Computed values

formula & symmetry & method & result \\
\hline
LiPa2UO8 & F222 & r2SCAN shifted to the HSE06 gap & refractive index at 589 nm (along a) 2.27; refractive index at 589 nm (along b) 2.21; refractive index at 589 nm (along c) 2.23 \\
ZrLiRbF$_6$ & P$\bar{3}$1c & r2SCAN shifted to the HSE06 gap & refractive index at 589 nm (across c) 1.42; refractive index at 589 nm (along c) 1.41 \\
SnNiCu$_2$Se$_4$ & P1 & r2SCAN shifted to the HSE06 gap & refractive index at 589 nm (at 40° from a) 2.69; refractive index at 589 nm (at 24° from c) 2.84; refractive index at 589 nm (at 37° from b) 2.78 \\
BeMgS$_2$ & Cm & r2SCAN shifted to the HSE06 gap & refractive index at 589 nm (at 19° from a) 2.15; refractive index at 589 nm (along b) 2.15; refractive index at 589 nm (at 10° from c) 2.16 \\
Ba2UAs3 & C2/m & r2SCAN+rVV10 shifted to the HSE06 gap & refractive index at 589 nm (nearly perpendicular to the bc plane) 3.31; refractive index at 589 nm (along b) 3.27; refractive index at 589 nm (at 3° from c) 3.18 \\
Cr$_2$MgF$_{12}$ & P$\bar{1}$ & r2SCAN+U+rVV10 shifted to the HSE06 gap & refractive index at 589 nm (nearly perpendicular to the ab plane) 1.81; refractive index at 589 nm (nearly perpendicular to the bc plane) 1.84; refractive index at 589 nm (at 9° from b) 1.87 \\
YGdH$_2$I$_4$ & P$\bar{6}$m2 & r2SCAN+rVV10 shifted to the HSE06 gap & refractive index at 589 nm (across c) 2.32; refractive index at 589 nm (along c) 2.30 \\
C2H10CeCl3O3 & P-1 & r2SCAN+rVV10 shifted to the HSE06 gap & refractive index at 589 nm (at 44° from c) 1.54; refractive index at 589 nm (at 40° from a) 1.57; refractive index at 589 nm (at 30° from b) 1.60 \\
MnGa4O8 & C2/m & r2SCAN+U shifted to the HSE06 gap & refractive index at 589 nm (at 6° from a) 1.98; refractive index at 589 nm (nearly perpendicular to the ab plane) 2.10; refractive index at 589 nm (along b) 2.11 \\
TcScLaO$_6$ & C2 & r2SCAN shifted to the HSE06 gap & refractive index at 589 nm (along b) 1.83; refractive index at 589 nm (at 51° from c) 2.21; refractive index at 589 nm (at 25° from a) 2.39 \\
Ru$_2$SrBa$_3$O$_9$ & C2/c & r2SCAN shifted to the HSE06 gap & refractive index at 589 nm (along b) 2.26; refractive index at 589 nm (along a) 2.26; refractive index at 589 nm (along c) 2.44 \\
Cr$_3$Al$_2$CuS$_8$ & R3m & r2SCAN shifted to the HSE06 gap & refractive index at 589 nm (across c) 3.11; refractive index at 589 nm (along c) 3.18 \\
C$_{12}$H$_{12}$I$_3$N$_2$Sb & P$\bar{1}$ & r2SCAN+rVV10 shifted to the HSE06 gap & refractive index at 589 nm (at 43° from b) 2.02; refractive index at 589 nm (at 12° from c) 2.15; refractive index at 589 nm (at 43° from a) 2.32 \\
AuAgK$_2$H$_6$ & I4/mmm & r2SCAN shifted to the HSE06 gap & refractive index at 589 nm (across c) 3.05; refractive index at 589 nm (along c) 2.23 \\
CuBi$_2$AgO$_2$Se$_2$ & P$\bar{4}$m2 & r2SCAN shifted to the HSE06 gap & refractive index at 589 nm (across c) 3.97; refractive index at 589 nm (along c) 3.81 \\
MnPb$_2$NaF$_{11}$ & C2/m & r2SCAN+U shifted to the HSE06 gap & refractive index at 589 nm (along c) 1.94; refractive index at 589 nm (along b) 1.97; refractive index at 589 nm (perpendicular to the bc plane) 2.52 \\
ZnNa$_2$SiTe$_4$ & I$\bar{4}$2m & r2SCAN+rVV10 shifted to the HSE06 gap & refractive index at 589 nm (across c) 3.04; refractive index at 589 nm (along c) 3.48 \\
CdAg$_2$Cl$_4$ & I$\bar{4}$2m & r2SCAN+rVV10 shifted to the HSE06 gap & refractive index at 589 nm (across c) 1.86; refractive index at 589 nm (along c) 1.91 \\
KSn$_4$P$_3$O$_{12}$ & R3c & r2SCAN shifted to the HSE06 gap & refractive index at 589 nm (across c) 1.87; refractive index at 589 nm (along c) 1.86 \\
TaTlOBr$_2$Cl$_2$ & C2 & r2SCAN+rVV10 shifted to the HSE06 gap & refractive index at 589 nm (along b) 2.26; refractive index at 589 nm (at 33° from a) 2.27; refractive index at 589 nm (at 17° from c) 2.48 \\
ZrLaF$_7$ & P2$_1$ & r2SCAN shifted to the HSE06 gap & refractive index at 589 nm (at 11° from a) 1.47; refractive index at 589 nm (along b) 1.48; refractive index at 589 nm (at 24° from c) 1.49 \\
InCaRbCl$_6$ & P$\bar{3}$1c & r2SCAN+rVV10 shifted to the HSE06 gap & refractive index at 589 nm (across c) 1.67; refractive index at 589 nm (along c) 1.65 \\
V$_2$Sc$_2$O$_7$ & C2/m & r2SCAN+U shifted to the HSE06 gap & refractive index at 589 nm (at 18° from a) 0.06; refractive index at 589 nm (at 28° from c) 2.06; refractive index at 589 nm (along b) 2.11 \\
Pb$_2$Cs$_2$Br$_5$F & Amm2 & r2SCAN+rVV10 shifted to the HSE06 gap & refractive index at 589 nm (along a) 2.28; refractive index at 589 nm (along b) 1.96; refractive index at 589 nm (along c) 2.22 \\